Computed values

Crystal; Symmetry; System; Theory; Result
Ti3MoSi8; Amm2; -; LDA; N(E) within ~0.4 eV of E_F 0.403 states/eV per atom
Nb7Co6; R-3m; -; RPBE; N(E) within ~0.4 eV of E_F 1.177 states/eV per atom
Ti5S8; C2/m; +1.2% isotropic strain within the (001) plane; GGA-PBEsol; "N(E) within ~0.4 eV of E_F 0.548 states/eV per atom; elastic strain energy 1.796 meV/atom; mean in-plane stress σ_∥ (positive = tensile) 1.850 GPa"
Li6Mg5Al; P3m1; -; GGA-PBE; N(E) within ~0.4 eV of E_F 0.350 states/eV per atom
ordered Hf0.5Zr0.5N; P4mm; -; PW91; N(E) within ~0.4 eV of E_F 0.302 states/eV per atom
Fe2Co3PtNi6; Pm; +2% isotropic strain within the (010) plane; GGA-PBEsol; "N(E) within ~0.4 eV of E_F 1.086 states/eV per atom; spin polarization P close to the Fermi level -53.19 %; maximum local spin moment 2.758 μB; elastic strain energy 6.345 meV/atom; mean in-plane stress σ_∥ (positive = tensile) 4.362 GPa"
FeCo2Pt; Cm; [001] axis strained uniaxially by -1.5%; GGA-PBE; "N(E) within ~0.4 eV of E_F 1.099 states/eV per atom; spin polarization P close to the Fermi level -56.05 %; maximum local spin moment 2.799 μB; elastic strain energy 2.802 meV/atom; uniaxial normal stress (compression negative) -4.575 GPa"
VNbN2; P321; at the lattice parameters of TaNbN2; r²SCAN; N(E) within ~0.4 eV of E_F 0.272 states/eV per atom